Calculated properties

r²SCAN run on amorphous In-Ga-Zn oxide (In:Ga:Zn = 1:3:6), Zn atom (neighbours O at 1.94, 1.96, 1.97 and 2.13 Å; nearest metal Ga at 2.79 Å; 2.54 Å from the defect) at interstitial H (charge +1; as a hydroxyl; nearest metals Zn at 2.5 Å, Zn at 2.5 Å, Zn at 2.5 Å, In at 2.6 Å and Zn at 3.1 Å) (remark: such values missed their lab check; a learned potential made the glass) finished: quadrupole coupling C_Q of ⁶⁷Zn = 23.4 MHz, field-gradient asymmetry η = 0.28
rev-vdW-DF2 run on Al/Sc-terminated Al3Sc(111) with adsorbed CH3CH2C finished: shortest bond from adsorbate C to surface Al = 1.97 Å, shortest bond from adsorbate C to surface Sc = 2.19 Å, shortest bond from adsorbate H to surface Sc = 2.14 Å, longest C-C bond length within the adsorbate = 1.53 Å, longest C-H bond length within the adsorbate = 1.16 Å
r2SCAN+rVV10 run on clean (111) surface of platinum, reaction HfCpCl3 → Hf(C5H5)Cl2* + Cl* (HfCpCl3 = trichloro(cyclopentadienyl)hafnium), 1.07 nm² cell (remark: not checked against measurements; its electronic state is in doubt) finished: reaction energy (from the separated reactants to the adsorbed products) = -2.12 eV
r2SCAN+rVV10 run on polar orthorhombic (Pca21) ZrO2 with Si on 6.25% of the cation sites, (111) film at 0% biaxial strain, one quasi-random Zr30Si2O64 cell, uniform polarization reversal with the polar and spacer layers swapping roles finished: mean travel of the anions relative to the cations = 0.437 Å, effective charge of an anion over its travel = -1.96 e
transition-state theory on ωB97M-V//r2SCAN+rVV10 run on amorphous Al2O3 with 7.2 OH per nm², reaction [C5H7O2]* + Ru(tmm)(CO)3 → [C5H7O2]Ru(tmm)(CO)2* + CO (Ru(tmm)(CO)3 = tricarbonyl(trimethylenemethane)ruthenium) at a full inhibitor layer of acetylacetone (enol) (bound by Hacac + OH* → C5H7O2* + H2O; 3.6 per nm²), less one molecule per cell,, 1.11 nm² cell, gas at 10 Pa (remark: not checked against measurements; an unconfirmed saddle; one patch of a glass that a learned potential made; the slab has a lower form; with estimated vibrations) finished: log10 of the net rate per site in s⁻¹, ignoring competing reactions (150 °C) = -17.2, log10 of the net rate per site in s⁻¹, ignoring competing reactions (250 °C) = -14.2, log10 of the net rate per site in s⁻¹, ignoring competing reactions (350 °C) = -12.2
r2SCAN + T-matrix and Boltzmann transport run on zinc-blende InAs in F-43m, P on In's site, charge +2, no free-carrier scattering, 1e20 defects/cm³, 300 K, relaxation-time approximation (remark: this method missed its lab check on dopants that give free carriers; the defect's scattering is probably a little low; the host's gap nearly or wholly closes in this functional) finished: phonon frequency (below which 50% of the heat is carried) = 0.96 THz, phonon mean free path (below which 50% of the heat is carried) = 430 nm
rev-vdW-DF2 run on CH3CH2CH2CH* → CH3CH2CH2C* + H* on Ru(0001) (remark: not checked against measurements) finished: reaction energy (each species adsorbed separately) = -0.73 eV
r2SCAN+rVV10 on rescaled rev-vdW-DF2 geometries run on outward diffusion of H at the Rh(111) surface, the most weakly bound atom of an adsorbed layer of 10.6 H atoms/nm² (6 per cell), with the others left on the surface, from its most stable site 2.15 to 4.3 Å deep to that up to 2.15 Å deep (remark: not checked against measurements; the slab may have a lower magnetic state) finished: overall barrier (without zero-point energy) = 0.43 eV
RPBE on rescaled r2SCAN geometries run on TiSi2 in Fddd, No. 70, fluorine diffusing interstitially (remark: not checked against measurements) finished: migration barrier for diffusion in three dimensions (without zero-point energy) = 0.48 eV, migration barrier for diffusion in three dimensions (with zero-point energy from r2SCAN) = 0.48 eV
RPBE//rev-vdW-DF2 run on HfCpNCl2 adsorbed on Hf/N-terminated HfN(100) (remark: the same calculation in rev-vdW-DF2 missed its lab check; the program warned about an electronic state) finished: formation energy (against Hf(s), CH4(g), HCl(g), NH3(g) and H2(g)) = 1.35 eV
r2SCAN+rVV10 run on O2 on clean anatase TiO2(101), coverage 0.86 per nm², intact finished: shortest bond from adsorbate O to surface Ti = 2.59 Å, largest change in O-O bond length on adsorption = 0.001 Å
ωB97M-V/SMD//B3LYP-D4 with 12 explicit outer waters run on the aqueous equilibrium [Cu(H2O)6]²⁺ + C2H3O3⁻ ⇌ [Cu(C2H3O3)(H2O)4]⁺ + 2 H2O, ligand, in any protonation state: glycolate (remark: this method missed its lab check; the method's mean absolute error on like measurements is 1.8 log units) finished: log10 of the binding constant at 25 °C = 7.7, standard Gibbs energy of reaction at 25 °C = -43.9 kJ/mol
LAK on r2SCAN geometries run on amorphous 2:1:1 indium-gallium-zinc oxide, Ga atom (bonded to 5 O; to 4 O without the defect; 2.38 Å from the defect) at interstitial H (charge +1; as a hydroxyl; nearest metals Ga at 2.4 Å, In at 2.7 Å, In at 2.8 Å, Ga at 2.9 Å and Zn at 3.0 Å) (remark: such values missed their lab check; a learned potential made the glass) finished: quadrupole coupling C_Q of ⁷¹Ga = -15.7 MHz
rev-vdW-DF2 run on reaction Ni(iPr-dad)2(g) + 2 SiH2Cl2(g) → NiSi(s) + SiCl2(g) + 2 CH3CN(g) + 5 C2H2(g) + 2 HCN(g) + 8 H2(g) + 2 HCl(g), iPr-dad: 1,4-diisopropyl-1,4-diazabutadiene (remark: this method missed its lab check, putting depositions too far uphill) finished: electronic reaction energy = 21.77 eV, reaction free energy with each gas at 1 bar (200 °C) = 7.29 eV, reaction free energy with each gas at 1 bar (300 °C) = 4.78 eV, reaction free energy with each gas at 1 bar (400 °C) = 2.25 eV
HSE06 on r2SCAN+rVV10 geometries run on free-standing ZrO2 slab (parent phase: antipolar orthorhombic Pbca, orientation: (100), cation layers: 6), indexed on a 10.1 × 5.3 × 5.1 Å cell, 1×2 cell, bare (remark: not checked against measurements) finished: surface energy (mean of both faces) = 1.75 J/m², energy relative to the bulk monoclinic (P21/c) phase = 542.5 meV per cation, energy of the crystal that it was cut from relative to the bulk monoclinic (P21/c) phase = 55.1 meV per cation, magnitude of the difference between its faces' vacuum levels = 0.00 eV
HSE06-D3(BJ)//r2SCAN+rVV10 run on amorphous InGaZnO4 with a surface OH concentration of 6.9 per nm², reaction O-H* + O-Sn(NMe2)3* → (O)2Sn(NMe2)2* + HNMe2 (later ligand exchange; following O-H* + Sn(NMe2)4 → O-Sn(NMe2)3* + HNMe2; the grafted Sn is bonded to two O of the surface), 1.16 nm² cell (remark: not checked against measurements; one patch of a glass that a learned potential made; other bonds change too) finished: reaction energy (to the separated products) = 2.58 eV, reaction energy (to the adsorbed products, before desorption) = 0.85 eV, desorption energy of the gaseous product = 1.73 eV
transition-state theory on optB88-vdW//r2SCAN+rVV10 run on methylated amorphous SiO2 (a model of SiOCH), with 2.8 Si-CH3 and 1.4 OH per nm², bis(ethylcyclopentadienyl)ruthenium adsorbed on a full inhibitor layer of 1,3-diisopropylimidazol-2-ylidene (bound by IiPr + H* → C9H17N2*; 0.7 per nm²), 1.45 nm² cell (remark: not checked against measurements; one patch of a glass that a learned potential made; the slab may have a lower form; with estimated vibrations) finished: Arrhenius activation energy of molecular desorption (250 °C) = 0.96 eV, log10 of the rate constant of molecular desorption in s⁻¹ (150 °C) = 6.8, log10 of the rate constant of molecular desorption in s⁻¹ (250 °C) = 9.0, log10 of the rate constant of molecular desorption in s⁻¹ (350 °C) = 10.5
HSE06 on r2SCAN geometries run on Si in Fd-3m, interstitial Al at the 30° Shockley partial, Burgers vector 1/6⟨112⟩, line along ⟨110⟩, glide plane (111), core structure: glide set, with its core atoms paired along the line, one defect per 15.4 Å of line (remark: the same calculation in r2SCAN missed its lab check) finished: binding energy to the dislocation (positive if they attract, charge +1) = 1.32 eV
HSE06-D3(BJ)//r2SCAN+rVV10 run on amorphous Si3N4 with 4.3 NH2 and 4.3 NH per 100 Å² of surface, reaction Mo(C6H6)2 → Mo(C6H6)* + C6H6, 1.16 nm² cell (remark: not checked against measurements; a structure isn't fully relaxed; its edge-sharing tetrahedra may be unusually reactive; one patch of a glass that a learned potential made; the slab has a lower form) finished: reaction energy (from the separated reactants to the adsorbed products) = 0.18 eV, reaction energy (from the separated reactants to the separated products) = 0.77 eV
PBEsol (partly with r2SCAN force constants) + T-matrix and Boltzmann transport run on zinc-blende InP in F-43m, O on P's site, charge +1, no free-carrier scattering, 1e20 defects/cm³ (remark: the same calculation in r2SCAN missed its lab check on dopants that give free carriers; the change in the bonds probably reaches beyond the atoms calculated) finished: mean phonon-defect scattering rate from the mass change alone (0.5 THz) = 0.00099 ns⁻¹, mean phonon-defect scattering rate from the mass change alone (1 THz) = 0.021 ns⁻¹, mean phonon-defect scattering rate from the mass change alone (1.5 THz) = 0.21 ns⁻¹, mean phonon-defect scattering rate from the mass change alone (2 THz) = 0.84 ns⁻¹, mean phonon-defect scattering rate from the mass change alone (3 THz) = 0.11 ns⁻¹
ωB97M-V//ωB97X-D3(BJ) run on gas-phase dissociative electron attachment e⁻ + RuCp2 → RuCp⁻ + Cp (remark: not checked against measurements; a ground state's spin is unsure) finished: thermochemical threshold energy at 0 K = 5.37 eV
rev-vdW-DF2 run on Sc(Me-amd)2 adsorbed on Sc/Si-terminated ScSi(010) (axes c < a < b), Me-amd: N,N'-dimethylacetamidinate (remark: the program warned about an electronic state) finished: C-C bond length within the adsorbate = 1.50 Å
HSE06 ΔSCF on r2SCAN geometries run on glassy Ga2O3, Ga atom (neighbours O at 1.89, 1.96, 2.04 and 2.07 Å; H at 1.52 Å; nearest metal Ga at 2.86 Å; 1.52 Å from the defect) at interstitial H (charge -1; as H on metal; nearest metals Ga at 1.5 Å, Ga at 2.9 Å, Ga at 2.9 Å, Ga at 3.0 Å and Ga at 3.3 Å) (remark: not checked against measurements; a learned potential made the glass; usually not the lowest form at this charge; without the cell's charged background, about 0.2 eV higher per unit of positive charge) finished: core-level Ga 2p binding-energy shift (relative to its element's mean in the defect-free film) = -0.91 eV
r2SCAN-D4/SMD//B3LYP-D4 run on wet-chemical oxidation of the silicon–germanium bond in SiH2(GeH3)–GeH3 (SiGe cluster model) by aqueous peracetic acid, 3 further explicit waters, etchant at 1 mol/L, an alternative to the lowest path found, multistep oxidation (remark: this method missed its lab check; ωB97M-V's barriers for Ge and SiGe are far above those from measured etch rates) finished: Gibbs energy barrier at 25 °C (largest rise from the reactants or any minimum reached first) = 80.6 kJ/mol